formula  space group  case  method  remark  isotropic ⁶⁹Ga hyperfine coupling a [MHz]  axial ⁶⁹Ga hyperfine coupling b (A∥ = a + 2b) [MHz]
wurtzite GaN  #186  defect pair of a Mn-for-Ga substitution and a F-for-N substitution, charge -1, spin 5/2, about C1 symmetry, nucleus: Ga with 3 N at 1.96 to 2.03 Å and 1 F at 2.13 Å, 3.17 Å from the atom with the most spin  PBEsol on HSE06 geometries  the isotropic part lacks core polarization  37.5  1.44